1. amorphous oxide with a metal composition of In:Ga:Zn = 3:1:2, O atom (bonded to 3 In and 1 Zn; 3.32 Å from the defect) at an O vacancy holding one H (charge +1; as H on metal; the missing O was bonded to 3 In and 1 Zn; nearest metals Zn at 1.7 Å, In at 2.2 Å, In at 2.5 Å, In at 2.6 Å and In at 3.4 Å): LAK on r²SCAN geometries (remark: such values missed their lab check; a learned potential made the glass; includes a lasting rearrangement of the glass) ¹⁷O quadrupolar coupling constant C_Q -1.36 MHz
2. amorphous oxide with a metal composition of In:Ga:Zn = 3:1:1, O atom (bonded to 3 In and 1 Zn at 1.97 to 2.51 Å), pristine structure from quench run 1: DFT-r2SCAN (remark: such values missed their lab check; a learned potential made the glass; the sign means little, as η is near 1) ¹⁷O quadrupolar coupling constant C_Q 2.41 MHz, EFG asymmetry parameter η 0.94
3. amorphous InGaO_x (In/Ga = 1/1), O atom (bonded to 2 In and 2 Ga; 2.88 Å from the defect) at an O vacancy (charge 0; the missing O was bonded to 3 In; nearest metals In at 1.7 Å, In at 1.9 Å, In at 2.6 Å, Ga at 3.4 Å and Ga at 3.5 Å): HSE06 on r²SCAN geometries (remark: such values missed their lab check; a learned potential made the glass) ¹⁷O quadrupolar coupling constant C_Q 3.24 MHz
4. amorphous In-Ga-Zn oxide (In:Ga:Zn = 10:1:1), O atom (bonded to 4 In; to 3 In without the defect; 3.67 Å from the defect) at interstitial H (charge -1; as a hydroxyl; nearest metals In at 2.4 Å, In at 2.5 Å, In at 2.6 Å, In at 2.7 Å and In at 2.9 Å): HSE06 on r²SCAN geometries (remark: such values missed their lab check; a learned potential made the glass; the structure isn't a minimum in HSE06; it may ionize in a larger cell; metals trap two of the electrons, and in HSE06 such forms are almost never as stable as charge +1; includes a lasting rearrangement of the glass) ¹⁷O quadrupolar coupling constant C_Q -2.25 MHz
5. amorphous In-Ga-Zn oxide (In:Ga:Zn = 4:1:1), O atom (bonded to 3 In and 1 Ga; 2.46 Å from the defect) at an O vacancy holding one H (charge -1; as H on metal; the missing O was bonded to 4 In; nearest metals Ga at 1.7 Å, In at 1.7 Å, In at 1.8 Å, In at 3.2 Å and Zn at 3.6 Å): LAK on r²SCAN geometries (remark: such values missed their lab check; a learned potential made the glass; it may ionize in a larger cell; metals trap two of the electrons, and in HSE06 such forms are almost never as stable as charge +1) ¹⁷O quadrupolar coupling constant C_Q 4.24 MHz
6. amorphous In-Ga-Zn oxide (In:Ga:Zn = 5:1:3), O atom (bonded to 1 In and 2 Ga; 3.15 Å from the defect) at an O vacancy (charge +2; the missing O was bonded to 1 In, 1 Ga and 2 Zn; nearest metals Zn at 2.0 Å, Zn at 2.3 Å, In at 2.6 Å, Ga at 2.9 Å and Ga at 3.2 Å): HSE06 on r²SCAN geometries (remark: such values missed their lab check; a learned potential made the glass; includes a lasting rearrangement of the glass) ¹⁷O quadrupolar coupling constant C_Q 5.16 MHz
7. a-InGaZnO$_{4}$ (cooling rate 270 K/ps), O atom (bonded to 1 In and 2 Ga; 2.61 Å from the defect) at an O vacancy holding one H (charge -1; as H on metal; the missing O was bonded to 2 In and 2 Zn; nearest metals Zn at 1.7 Å, Zn at 1.9 Å, In at 2.7 Å, In at 2.7 Å and Ga at 3.2 Å): HSE06 on r²SCAN geometries (remark: such values missed their lab check; a learned potential made the glass; metals trap two of the electrons, and in HSE06 such forms are almost never as stable as charge +1; includes a lasting rearrangement of the glass) ¹⁷O quadrupolar coupling constant C_Q 4.96 MHz
8. amorphous InZnO_x (In/Zn = 1/2), O atom (bonded to 2 In and 2 Zn; 3.56 Å from the defect) at an O vacancy holding one H (charge -1; as H on metal; the missing O was bonded to 2 In and 2 Zn; nearest metals Zn at 1.9 Å, Zn at 2.0 Å, In at 2.2 Å, In at 2.4 Å and Zn at 3.3 Å): DFT-r2SCAN (remark: such values missed their lab check; a learned potential made the glass; it may ionize in a larger cell; metals trap two of the electrons, and in HSE06 such forms are almost never as stable as charge +1) ¹⁷O quadrupolar coupling constant C_Q -1.98 MHz, EFG asymmetry parameter η 0.83
9. amorphous oxide with a metal composition of In:Ga:Zn = 1:1:2, O atom (bonded to 1 In and 3 Zn; 3.20 Å from the defect) at an O vacancy holding one H (charge +1; as H on metal; the missing O was bonded to 1 Ga and 2 Zn; nearest metals Ga at 1.8 Å, Zn at 2.0 Å, Zn at 2.5 Å, Zn at 3.5 Å and Zn at 3.7 Å): LAK on r²SCAN geometries (remark: such values missed their lab check; a learned potential made the glass) ¹⁷O quadrupolar coupling constant C_Q 1.52 MHz
10. amorphous oxide with a metal composition of In:Ga:Zn = 4:2:3, O atom (bonded to 1 In, 2 Ga and 1 Zn at 1.89 to 2.37 Å), pristine structure from quench run 6: HSE06 on r²SCAN geometries (remark: such values missed their lab check; a learned potential made the glass) ¹⁷O quadrupolar coupling constant C_Q -3.48 MHz
11. amorphous oxide with a metal composition of In:Ga:Zn = 2:2:1, O atom (bonded to 2 Ga and 1 Zn; 3.84 Å from the defect) at interstitial H (charge +1; as a hydroxyl; nearest metals Ga at 2.4 Å, In at 2.6 Å, In at 2.7 Å, In at 3.0 Å and Ga at 3.3 Å): LAK on r²SCAN geometries (remark: such values missed their lab check; a learned potential made the glass; includes a lasting rearrangement of the glass) ¹⁷O quadrupolar coupling constant C_Q 5.11 MHz
12. amorphous GaZnO_x (Ga/Zn = 1/2), O atom (bonded to 2 Ga and 1 Zn; 3.11 Å from the defect) at interstitial H (charge -1; as H on metal; nearest metals Zn at 1.6 Å, Zn at 1.7 Å, Zn at 2.9 Å, Ga at 3.0 Å and Zn at 3.2 Å): HSE06 on r²SCAN geometries (remark: such values missed their lab check; a learned potential made the glass; usually not the lowest form at this charge; the sign means little, as η is near 1) ¹⁷O quadrupolar coupling constant C_Q 5.39 MHz
13. amorphous Ga-Zn oxide (Ga:Zn = 5:1), O atom (bonded to 2 Ga and 2 Zn; 3.89 Å from the defect) at an O vacancy holding two H (charge +2; as one H on metal and a hydroxyl; the missing O was bonded to 3 Ga; nearest metals Ga at 1.8 Å, Ga at 1.9 Å, Ga at 2.2 Å, Ga at 3.4 Å and Ga at 3.7 Å): DFT-r2SCAN (remark: such values missed their lab check; a learned potential made the glass) ¹⁷O quadrupolar coupling constant C_Q 3.20 MHz, EFG asymmetry parameter η 0.82
14. amorphous InZnO_x (In/Zn = 2/1), O atom (bonded to 3 In and 1 Zn; to 4 In without the defect; 2.97 Å from the defect) at interstitial H (charge -1; as H on metal; nearest metals Zn at 1.7 Å, In at 1.8 Å, Zn at 3.0 Å, In at 3.2 Å and In at 3.3 Å): DFT-r2SCAN (remark: such values missed their lab check; a learned potential made the glass; usually not the lowest form at this charge; the sign means little, as η is near 1) ¹⁷O quadrupolar coupling constant C_Q -1.61 MHz, EFG asymmetry parameter η 0.95
15. amorphous oxide with a metal composition of In:Ga:Zn = 2:1:3, O atom (bonded to 2 In and 1 Zn; 1.88 Å from the defect) at interstitial H (charge +1; as a hydroxyl; nearest metals In at 2.3 Å, Zn at 2.5 Å, In at 2.6 Å, Zn at 3.0 Å and In at 3.1 Å): LAK on r²SCAN geometries (remark: such values missed their lab check; a learned potential made the glass) ¹⁷O quadrupolar coupling constant C_Q 3.76 MHz
16. amorphous oxide with a metal composition of In:Ga:Zn = 1:1:4, O atom (bonded to 1 Ga and 3 Zn; 3.62 Å from the defect) at interstitial H (charge -1; as H on metal; nearest metals Ga at 1.5 Å, Ga at 2.3 Å, Zn at 2.5 Å, Zn at 3.0 Å and Ga at 3.1 Å): DFT-r2SCAN (remark: such values missed their lab check; a learned potential made the glass; usually not the lowest form at this charge) ¹⁷O quadrupolar coupling constant C_Q -2.86 MHz, EFG asymmetry parameter η 0.17
17. amorphous InZnO_x (In/Zn = 5/1), O atom (bonded to 3 In; 3.70 Å from the defect) at an O vacancy (charge +2; the missing O was bonded to 2 In and 1 Zn; nearest metals In at 1.9 Å, Zn at 2.0 Å, In at 2.2 Å, In at 3.0 Å and In at 3.2 Å): LAK on r²SCAN geometries (remark: such values missed their lab check; a learned potential made the glass; the structure isn't a minimum in HSE06) ¹⁷O quadrupolar coupling constant C_Q 4.85 MHz
18. amorphous oxide with a metal composition of In:Ga:Zn = 1:3:6, O atom (bonded to 2 Ga and 2 Zn; to 2 Ga and 1 Zn without the defect; 3.69 Å from the defect) at interstitial H (charge -1; as a hydroxyl; nearest metals Zn at 2.4 Å, Zn at 2.5 Å, Zn at 2.6 Å, Ga at 2.6 Å and Zn at 3.0 Å): DFT-r2SCAN (remark: such values missed their lab check; a learned potential made the glass; metals trap two of the electrons, and in HSE06 such forms are almost never as stable as charge +1; includes a lasting rearrangement of the glass) ¹⁷O quadrupolar coupling constant C_Q 5.11 MHz, EFG asymmetry parameter η 0.47
19. amorphous InGaO_x (In/Ga = 2/1), O atom (bonded to 2 In and 1 Ga; 3.82 Å from the defect) at interstitial H (charge -1; as a hydroxyl; nearest metals Ga at 2.4 Å, In at 2.6 Å, In at 2.6 Å, Ga at 2.8 Å and In at 2.9 Å): LAK on r²SCAN geometries (remark: such values missed their lab check; a learned potential made the glass; metals trap two of the electrons, and in HSE06 such forms are almost never as stable as charge +1) ¹⁷O quadrupolar coupling constant C_Q 4.10 MHz
20. amorphous GaZnO_x (Ga/Zn = 1/5), O atom (bonded to 4 Zn at 1.92 to 2.20 Å), pristine structure from quench run 2: LAK on r²SCAN geometries (remark: such values missed their lab check; a learned potential made the glass) ¹⁷O quadrupolar coupling constant C_Q -2.50 MHz
21. glassy Ga$_{2}$O$_{3}$, O atom (bonded to 3 Ga; 3.81 Å from the defect) at an O vacancy (charge +2; the missing O was bonded to 3 Ga; nearest metals Ga at 2.1 Å, Ga at 2.4 Å, Ga at 3.0 Å, Ga at 3.2 Å and Ga at 3.5 Å): LAK on r²SCAN geometries (remark: such values missed their lab check; a learned potential made the glass; the structure isn't a minimum in HSE06; includes a lasting rearrangement of the glass) ¹⁷O quadrupolar coupling constant C_Q 5.77 MHz
22. amorphous In-Ga-Zn oxide (In:Ga:Zn = 1:4:1), O atom (bonded to 3 Ga and 1 Zn at 1.88 to 2.03 Å), defect-free, quenched sample 1: HSE06 on r²SCAN geometries (remark: such values missed their lab check; a learned potential made the glass) ¹⁷O quadrupolar coupling constant C_Q -2.62 MHz
23. amorphous In-Ga oxide (In:Ga = 1:5), O atom (bonded to 1 In and 2 Ga; 2.64 Å from the defect) at interstitial H (charge -1; as H on metal; nearest metals Ga at 1.7 Å, In at 2.3 Å, Ga at 2.5 Å, In at 2.8 Å and In at 3.1 Å): LAK on r²SCAN geometries (remark: such values missed their lab check; a learned potential made the glass; usually not the lowest form at this charge) ¹⁷O quadrupolar coupling constant C_Q 3.75 MHz
24. amorphous InZnO_x (In/Zn = 1/1), O atom (bonded to 2 In and 2 Zn; 2.94 Å from the defect) at an O vacancy holding one H (charge +1; as H on metal; the missing O was bonded to 3 In and 1 Zn; nearest metals Zn at 1.9 Å, In at 2.2 Å, In at 2.6 Å, In at 2.7 Å and Zn at 2.7 Å): LAK on r²SCAN geometries (remark: such values missed their lab check; a learned potential made the glass; the sign means little, as η is near 1) ¹⁷O quadrupolar coupling constant C_Q 1.41 MHz
25. amorphous oxide with a metal composition of In:Ga:Zn = 3:2:1, O atom (bonded to 1 In and 2 Ga; to 2 In and 2 Ga without the defect; 3.62 Å from the defect) at interstitial H (charge +1; as a hydroxyl; nearest metals In at 2.5 Å, In at 2.7 Å, In at 2.7 Å, In at 2.9 Å and Ga at 2.9 Å): LAK on r²SCAN geometries (remark: such values missed their lab check; a learned potential made the glass) ¹⁷O quadrupolar coupling constant C_Q 3.69 MHz
26. amorphous oxide with a metal composition of In:Ga:Zn = 5:1:6, O atom (bonded to 1 In and 3 Zn; 3.33 Å from the defect) at an O vacancy holding one H (charge -1; as H on metal; the missing O was bonded to 1 In and 3 Zn; nearest metals Zn at 1.6 Å, Zn at 1.8 Å, In at 2.0 Å, Zn at 2.2 Å and Zn at 3.1 Å): HSE06 on r²SCAN geometries (remark: such values missed their lab check; a learned potential made the glass; it may ionize in a larger cell; metals trap two of the electrons, and in HSE06 such forms are almost never as stable as charge +1) ¹⁷O quadrupolar coupling constant C_Q -2.97 MHz
27. amorphous oxide with a metal composition of In:Ga:Zn = 2:1:1, O atom (bonded to 4 In; 2.95 Å from the defect) at an O vacancy (charge +2; the missing O was bonded to 3 In and 1 Zn; nearest metals In at 2.2 Å, In at 2.6 Å, Zn at 2.7 Å, In at 2.7 Å and In at 3.3 Å): HSE06 on r²SCAN geometries (remark: such values missed their lab check; a learned potential made the glass; includes a lasting rearrangement of the glass) ¹⁷O quadrupolar coupling constant C_Q -2.78 MHz
28. amorphous oxide with a metal composition of In:Ga:Zn = 2:3:1, O atom (bonded to 1 In and 2 Ga; 3.91 Å from the defect) at an O vacancy (charge +2; the missing O was bonded to 1 In and 2 Ga; nearest metals Ga at 2.2 Å, In at 2.3 Å, Ga at 2.4 Å, Ga at 3.4 Å and Zn at 3.5 Å): LAK on r²SCAN geometries (remark: such values missed their lab check; a learned potential made the glass) ¹⁷O quadrupolar coupling constant C_Q 3.15 MHz